formula	space group	method	result
Co18Ag20Ge3	P-3	DFT (r2SCAN)	volumetric mass density 9.67 g/cc; signed distance to the hull of all other phases (positive above) 90 meV/atom; atomization energy per atom 3.68 eV per atom; DOS at the Fermi level 0.46 per eV per atom
N$_{3}$Sr$_{5}$	C2/m	r2SCAN+rVV10	volumetric mass density 3.86 g/cc; atomization energy per atom 3.69 eV per atom; DOS at the Fermi level 0.205 per eV per atom
Cu$_{7}$Mn$_{4}$O$_{10}$S$_{6}$Sr$_{6}$	Cmm2	DFT (r2SCAN)	volumetric mass density 5.36 g/cc; signed distance to the hull of all other phases (positive above) 15 meV/atom; atomization energy per atom 4.74 eV per atom; DOS at the Fermi level 0.15 per eV per atom
La$_{4}$NbO$_{12}$VZn$_{2}$	P$\bar{1}$	DFT (r2SCAN)	volumetric mass density 6.69 g/cc; signed distance to the hull of all other phases (positive above) 25 meV/atom; atomization energy per atom 6.27 eV per atom
Ac$_{4}$O$_{5}$Te	P$\bar{3}$m1	DFT (r2SCAN)	volumetric mass density 8.62 g/cc; signed distance to the hull of all other phases (positive above) 74 meV/atom; atomization energy per atom 6.43 eV per atom
Ti15TeO32	Fmm2	DFT (r2SCAN)	volumetric mass density 4.43 g/cc; signed distance to the hull of all other phases (positive above) 38 meV/atom; atomization energy per atom 6.55 eV per atom
GeSe$_{4}$Si	I$\bar{4}$	r2SCAN+rVV10	volumetric mass density 4.38 g/cc; signed distance to the hull of all other phases (positive above) -2 meV/atom; atomization energy per atom 3.69 eV per atom
NaB3As	P-3m1	DFT (r2SCAN)	volumetric mass density 3.06 g/cc; signed distance to the hull of all other phases (positive above) 126 meV/atom; atomization energy per atom 4.69 eV per atom